Computed values

TASK predicts that Cu2In2Te3S (C2) has a calculated smallest valence-to-conduction band gap at the same k-point of 0.837 eV.